{"compound": "V2PbSrO8", "space_group": "P-3, no. 147", "method": "PBEsol", "average volume per atom [Å³ per atom]": 16.0}
{"compound": "Al3In4PAs6", "space_group": "R3m, no. 160", "method": "PBEsol", "electron band mass [m_e]": 0.04}